DFT results

r2SCAN meta-GGA predicts that Sn2Rh3La (#74) has a states at the Fermi level per eV per atom of its element (La 5d) of 0.32, a states at the Fermi level per eV per atom of its element (La 4f) of 0.019, a states at the Fermi level per eV per atom of its element (Rh 4d) of 0.12, a states at the Fermi level per eV per atom of its element (Sn 5s) of 0.013 and a states at the Fermi level per eV per atom of its element (Sn 5p) of 0.11.
HSE06 hybrid DFT predicts that monoclinic SnLi2O3 (#15) has a computed least direct gap of 5.23 eV, a computed band gap with spin-orbit coupling of 5.10 eV and a computed least direct gap with spin-orbit coupling of 5.23 eV.
r2SCAN meta-GGA gives Au4Sc3 (#139) a nearest neighbours (Sc–Au) of 2.81 Å and a nearest neighbours (Au–Au) of 2.82 Å.
r²SCAN+rVV10 predicts that RbCaScBr6 (P-31c) has an energy above hull of 23 meV/atom, a cohesive energy of 3.87 eV/atom and a density of 3.35 g/cm³.